Computed values

When the etch step (*O)SiF3 + HF(g) + MeOH(g) → *OH + CH3OH(g) + SiF4(g) (HF breaking the last Si-O back bond, with MeOH as the proton's relay; once the site has reacted with 2 HF) on OH-terminated amorphous SiO$_2$ (4.1 OH nm⁻²) (at the Si that starts bonded to F at 1.56, F at 1.57, F at 1.57 and O at 1.60 Å, whose 1.60 Å bond breaks, 1.45 nm² cell) is calculated with r²SCAN+rVV10 (remark: one patch of a glass that a learned potential made; one site of one small amorphous model; the surface is metastable, as it has a lower form), the zero-point correction to the co-adsorption energy of both molecules before reaction is 0.14 eV and the zero-point correction to the reaction energy (from the separated reactants to the separated products) is 0.06 eV. We ran r²SCAN+rVV10 on the etch step (*N)2(*NH)SiF + HF(g) + HF(g) → (*N)2SiF2···*NH2 + HF(g) (HF adding across the Si-N back bond (to *NH), with a second HF as the proton's relay) on a-Si$_3$N$_4$ (4.3 F nm⁻², 4.3 NH nm⁻²) (at the Si that starts bonded to F at 1.59, N at 1.69, N at 1.80 and N at 1.84 Å, 1.16 nm² cell) (remark: one patch of a glass that a learned potential made; one site of one small amorphous model; the surface is metastable, as it has a lower form) and found that its zero-point correction to the co-adsorption energy of both molecules before reaction is 0.16 eV. We ran r²SCAN+rVV10 on the etch step (*NH)2(*O)Si(OH) + HF(g) + H2O(g) → (*NH)2(*O)SiF + H2O(g) + H2O(g) (HF replacing OH, with H2O as the proton's relay) on amorphous Si$_2$N$_2$O with 1.7 × 10¹⁴ NH$_2$/cm², 3.4 × 10¹⁴ OH/cm² and 3.4 × 10¹⁴ NH/cm² (at the Si that starts bonded to O at 1.62, O at 1.66, N at 1.70 and N at 1.73 Å, whose 1.62 Å bond breaks, 1.18 nm² cell) (remark: one patch of a glass that a learned potential made; one site of one small amorphous model; the surface is metastable, as it has a lower form) and found that its zero-point correction to the co-adsorption energy of both molecules before reaction is 0.12 eV.